Q: What does r2SCAN give for FeSeO4 (iron(II) selenate) [Cmcm, No. 63] (remark: not the ground state)?
A: The magnetic moment is 0.7 μ_B/atom.

Task: estimate the LDA+U result for NiAs2O6 [P-31m, No. 162] (biaxial ε∥ = +1%, (0001) plane).
Answer: magnetic moment 0.2 μ_B/atom

Task: estimate the PBEsol result for CoPt2RuSi4 (cobalt platinum ruthenium silicide) [Pm, No. 6].
Answer: magnetic moment 0.0 μ_B/atom

Q: What does r2SCAN give for SnCrO2F2 [C2/c, No. 15]?
A: The magnetic moment is 0.0 μ_B/atom.